rev-vdW-DF2 gives A15 Mo3Pt (Pm-3n) a density of states within about 0.4 eV of the Fermi energy of 0.975 states/eV per atom. HSE06@PBE gives norsethite MgBaC₂O₆(11-20) surface (R-3m, #166) (slab thickness = 10.2 Å) a theoretical smallest direct gap of 5.843 eV. DFT-PBEsol predicts that CoFe₄(001) surface (I4/mmm, #139) (slab thickness = 14.1 Å) has a work function φ of 4.06 eV. DFT (LDA) predicts that the (10-11) surface of GeSb2Te4 (R-3m) (3.8 Å film) has a work function φ of 5.11 eV. DFT-PBEsol predicts that a titanium atom occupying a zirconium lattice site in monoclinic ZrO₂ (P2₁/c, #14) (substituted fraction x = 1/8) has a substitutional energy of 1.55 eV. SCAN gives Sn₄S₅TeSe₂ (Cm, #8) (remark: doubtful: it includes the strain energy of another functional's geometry) a mixing energy relative to Sn₄S₅Se₃ and Sn₄S₅Te₃ in the R3m structure of 4.370 meV/atom. HSE06@PBE predicts that GaInO₃(10-11) surface (R-3, #148) (slab thickness = 8.6 Å) has a CBM depth below vacuum of 5.03 eV. PBE+D3(BJ) gives a 2D sheet of Ga₃TlGe₄Te₄ (Cm, #8) (2-layer) (remark: doubtful) a CBM depth below vacuum of 4.42 eV. PBE+rVV10L gives an indium atom occupying an yttrium lattice site (site 1 of 2) in AlGaY₂O₆ (R3, #146) (substituted fraction x = 1/8) (remark: doubtful: it includes the strain energy of another functional's geometry) a substitutional energy of 4.68 eV. DFT (r2SCAN) predicts that bcc Cr(111) surface (slab thickness = 7.3 Å) has a work function φ of 4.24 eV. Experiment gives Cr (bcc, Im-3m) a work function of 4.6 eV. revPBE gives In₃AuNi₂ (Cmmm, #65) (remark: doubtful: the average over energy may be far from the value at the Fermi level itself, and can even change the other way) a density of states within about 0.4 eV of the Fermi energy of 0.482 states/eV per atom. DFT-PBE gives Na₂CsBO₃(100) surface (Pmmn, #59) (slab thickness = 14.7 Å) an E_surf of 0.60 J/m^2.